First-principles data

| Formula | Space group | Functional | Formation energy [eV/atom] |
|---|---|---|---|
| Pb2NaICl4 | C2/m | r²SCAN+rVV10 | -1.47 |
| InMgBa | Pnma | DFT-r2SCAN | -0.41 |
| C28H34 | P-1 | r²SCAN+rVV10 | -0.08 |
| Pb13Rh4Sr3 | Pm-3n | DFT-r2SCAN | -0.38 |
| ZrNiBaS3 | Cmcm | DFT-r2SCAN | -1.76 |
| LaSeO3F | P21/c | DFT-r2SCAN | -2.57 |
| PdPtCuIn | F-43m | DFT-r2SCAN | -0.41 |
| Ag4AuZn2 | Pbam | DFT-r2SCAN | -0.02 |
| MoTi4 | I4/m | DFT-r2SCAN | -0.03 |
| PdNi3Sc4 | R-3m | DFT-r2SCAN | -0.57 |
| ZrVSn | I4/mmm | DFT-r2SCAN | -0.40 |
| Ni4Ca3As4 | Pmmm | DFT-r2SCAN | -0.80 |
| Hf3Pd4Si4 | Immm | DFT-r2SCAN | -0.85 |
| NpPuN3 | C2/m | DFT-r2SCAN | -1.38 |
| CuCd2As2O8 | P-1 | r²SCAN+U | -1.42 |
| Rh3TiHf2 | P-3m1 | DFT-r2SCAN | -0.82 |
| TlMnB2O6 | P-1 | r²SCAN+U | -2.07 |
| In2Mg2Ac | I4/mmm | DFT-r2SCAN | -0.47 |
| Ga4RhFeY2 | Amm2 | DFT-r2SCAN | -0.64 |
| KTlMgBr6 | P-31c | r²SCAN+rVV10 | -1.26 |
| Ir6Sc2B | Fm-3m | DFT-r2SCAN | -0.82 |
| Al10Fe2Tb | Cmcm | DFT-r2SCAN | -0.31 |
| CuCs4Sb2Cl12 layered double perovskite | - | r²SCAN+rVV10 | -1.67 |
| ScAgBaSe3 | Cmcm | r²SCAN+rVV10 | -1.67 |
| PtN2Se2 | C2/m | r²SCAN+rVV10 | -0.26 |
| Pu2TlKBr8 | P2/m | r²SCAN+U | -1.80 |
| AsSeS | C2/m | r²SCAN+rVV10 | -0.03 |
| NbNaK2Se4 | I-42m | r²SCAN+rVV10 | -1.25 |
| InPtAu2 | I-4m2 | DFT-r2SCAN | -0.22 |
| GaZr4Si | P4/mcc | DFT-r2SCAN | -0.68 |
| Mn3AgCl8 | C2/m | r²SCAN+U+rVV10 | -1.33 |
| CaLaRhGa | Amm2 | DFT-r2SCAN | -0.65 |